{"formula": "tetragonal Ag3SiSe4", "sg": "I-42m, #121", "xc": "r2SCAN+rVV10", "Im ε_inter at ħω = 0.5 eV": 13, "Im ε_inter at ħω = 0.75 eV": 12, "Im ε_inter at ħω = 1 eV": 7.9, "Im ε_inter at ħω = 1.25 eV": 2.7, "Im ε_inter at ħω = 1.5 eV": 1.2, "Im ε_inter at ħω = 2 eV": 0.76}